crystal  case  theory  remark  adsorption Gibbs free energy ΔG_ads(T, p) at T = 200 °C and p = 10 Pa, harmonic approximation [eV]  adsorption Gibbs free energy ΔG_ads(T, p) at T = 300 °C and p = 10 Pa, harmonic approximation [eV]  adsorption Gibbs free energy ΔG_ads(T, p) at T = 400 °C and p = 10 Pa, harmonic approximation [eV]
NO adsorbed on Si-terminated t-MoSi2(112)  -  optB88-vdW//rev-vdW-DF2  the same calculation in rev-vdW-DF2 missed its lab check on binding energies; the surface itself rearranges  -1.31  -1.04  -0.78
SiF4 adsorption on Ru/Si-terminated CsCl-type RuSi(110)  -  optB88-vdW//rev-vdW-DF2  the same calculation in rev-vdW-DF2 missed its lab check on binding energies  0.79  1.00  1.21
atomic I adsorbate on the Si termination of IrSi(011) (b < a < c)  -  r2SCAN+rVV10//rev-vdW-DF2  the same calculation in rev-vdW-DF2 missed its lab check on binding energies  -1.68  -1.48  -1.28
cyclo[C(CH2CH3)CH2CH2CH2CH]* on Mo(110)  -  r2SCAN+rVV10//rev-vdW-DF2  the same calculation in rev-vdW-DF2 missed its lab check on binding energies  -0.64  -0.35  -0.05
Si2H6/Mo3Si(110) (Si-terminated)  -  r2SCAN+rVV10//rev-vdW-DF2  the same calculation in rev-vdW-DF2 missed its lab check on binding energies; an adsorbate has partly split  -0.53  -0.25  0.02
O3 on Ru(10-15)  -  r2SCAN+rVV10//rev-vdW-DF2  the same calculation in rev-vdW-DF2 missed its lab check on binding energies; some starts fell apart, so it may be short-lived  -3.21  -2.97  -2.74
Ni(acac)2 adsorbed on Si-terminated NiSi2(111)  acac: acetylacetonate  r2SCAN+rVV10//rev-vdW-DF2  the same calculation in rev-vdW-DF2 missed its lab check on binding energies  -0.99  -0.70  -0.41
Ni(tmeda)Cl2 adsorbed on Ni/Si-terminated NiSi(010) (axes b < a < c)  tmeda: tetramethylethylenediamine  r2SCAN+rVV10//rev-vdW-DF2  the same calculation in rev-vdW-DF2 missed its lab check on binding energies; may be bound too weakly, as this method favours another spin; some starts fell apart, so it may be short-lived  -1.20  -0.92  -0.64
SiH3Cl/Mo5Si3(110) (Si-terminated)  -  rev-vdW-DF2  this method missed its lab check on binding energies  -0.11  0.14  0.38
Si-terminated HfSi(210) (lattice constants b < c < a) with adsorbed HfBr3  -  optB88-vdW//rev-vdW-DF2  the same calculation in rev-vdW-DF2 missed its lab check on binding energies  -2.55  -2.27  -1.99
SiClF3 adsorbed on Si-terminated PtSi(011) (axes b < a < c)  -  optB88-vdW//rev-vdW-DF2  the same calculation in rev-vdW-DF2 missed its lab check on binding energies  0.80  1.02  1.24
AlH2[CH3C(NCH3)2] adsorbed on Al/Co-terminated CoAl(110)  Me-amd: N,N'-dimethylacetamidinate  rev-vdW-DF2  this method missed its lab check on binding energies  -2.36  -2.09  -1.83
HCl/RuAl(100) (Al-terminated)  -  RPBE//rev-vdW-DF2  the same calculation in rev-vdW-DF2 missed its lab check on binding energies  0.91  1.11  1.31
WO2F adsorbed on W(110)  -  RPBE//rev-vdW-DF2  the same calculation in rev-vdW-DF2 missed its lab check on binding energies  -2.44  -2.14  -1.85
CH3CH2CH2CH3 adsorbed on the Al/Ni-terminated NiAl(110) surface  -  optB88-vdW//rev-vdW-DF2  the same calculation in rev-vdW-DF2 missed its lab check on binding energies  0.67  0.89  1.11
RhH(CO)4 adsorbed on Rh(111)  -  rev-vdW-DF2  this method missed its lab check on binding energies; a bond is so stretched that an adsorbate may be little more than its pieces; some starts fell apart, so it may be short-lived  -2.35  -2.05  -1.76
SiCl3OCH(CH3)2 adsorbed on Si/Ti-terminated Ti5Si3(0001)  -  optB88-vdW//rev-vdW-DF2  the same calculation in rev-vdW-DF2 missed its lab check on binding energies; the program warned about an electronic state; some starts fell apart, so it may be short-lived  -1.23  -0.95  -0.67
C6H6 on Co(0001)  -  r2SCAN+rVV10//rev-vdW-DF2  the same calculation in rev-vdW-DF2 missed its lab check on binding energies  -0.47  -0.22  0.02
HEtCp molecule adsorbed on the (111) surface of nickel  EtCpH: 1-ethylcyclopentadiene  r2SCAN+rVV10//rev-vdW-DF2  the same calculation in rev-vdW-DF2 missed its lab check on binding energies  -0.60  -0.31  -0.02
SiBr3N(CH3)2 adsorbed on Si-terminated C54-TiSi2(111)  -  rev-vdW-DF2  this method missed its lab check on binding energies  0.71  0.99  1.28
AlH(CH3)Cl adsorbed on Al/Ir-terminated IrAl(110)  -  optB88-vdW//rev-vdW-DF2  the same calculation in rev-vdW-DF2 missed its lab check on binding energies; a bond is so stretched that an adsorbate may be little more than its pieces  -1.63  -1.37  -1.10
Si(CH3)3(OC(CH3)(CHC(CH3)(O))) adsorbed on Ir(111)  -  r2SCAN+rVV10//rev-vdW-DF2  the same calculation in rev-vdW-DF2 missed its lab check on binding energies  -1.11  -0.77  -0.43
Si-terminated TiSi(210) (lattice constants b < c < a) with adsorbed SiCl3I  -  rev-vdW-DF2  this method missed its lab check on binding energies  0.43  0.68  0.93
Al(N(CH3)2)2Cl on Al-terminated Al3Ti(110)  -  optB88-vdW//rev-vdW-DF2  the same calculation in rev-vdW-DF2 missed its lab check on binding energies  -1.26  -0.94  -0.63